With GGA-PBE, we obtain for Al3As2Sb [P3m1] (under +3% shear between [11-20] and [1-100]) a hole effective mass m_h* harmonically averaged over directions of 0.219 m0, a strain energy of 2.820 meV atom⁻¹ and a shear stress of 1.167 GPa.